formula	system	functional	remark	log10 of the site-normalised net rate (s⁻¹) at 150 °C, parallel reactions not considered	log10 of the site-normalised net rate (s⁻¹) at 250 °C, parallel reactions not considered	log10 of the site-normalised net rate (s⁻¹) at 350 °C, parallel reactions not considered
amorphous SiO2 with 4.1 OH per nm²	reaction O-H* + AlMe2(OiPr) → O-AlMe(OiPr)* + CH4 (AlMe2(OiPr) = isopropoxodimethylaluminium) at a full inhibitor layer of acetic acid (bound by AcOH + OH* → C2H3O2* + H2O; 3.4 per nm²), 1.45 nm² cell, gas at 10 Pa	transition-state theory on rev-vdW-DF2//r²SCAN+rVV10	not checked against measurements; an unconfirmed saddle; one patch of a glass that a learned potential made; the separated products may be too high; the slab has a lower form; with estimated vibrations	-0.9	-1.3	-1.5